Task: estimate the GGA-PBEsol result for the band of the bend of OH bonded to Si (the higher in wavenumber of 2 such; one mode per cell) at the reacting site after the step O-H* + Hf(MeCp)2Me(OMe) → O-Hf(MeCp)Me(OMe)* + MeCpH on α-cristobalite SiO2(101) with 4.9 single silanols per nm² (1.6 nm² cell) (remark: not checked against measurements; the product may have lower forms).
Answer: infrared intensity (per cell, field normal to the surface) 7.6 km/mol